| Formula | Space group | Functional | Result |
|---|---|---|---|
| trimanganese bis(orthophosphate) | P2<sub>1</sub>/c, No. 14 | r2SCAN+U | nearest-neighbour P–O distance 1.54 Å; nearest-neighbour Mn–O distance 2.06 Å |
| FrNp2O7 | P2/m | r²SCAN | nearest-neighbour Np–O distance 1.80 Å; nearest-neighbour Fr–O distance 3.20 Å |
| Ca<sub>2</sub>Ni<sub>3</sub>CuSn<sub>4</sub> | P-4m2, No. 115 | r²SCAN | nearest-neighbour Ni–Sn distance 2.50 Å; nearest-neighbour Cu–Sn distance 2.57 Å; nearest-neighbour Ca–Ni distance 3.33 Å |
| Pd2PtAg6 | C2/m | r²SCAN | shortest Ag–Ag bond length 2.81 Å; nearest-neighbour Pd–Ag distance 2.82 Å; nearest-neighbour Pt–Ag distance 2.85 Å |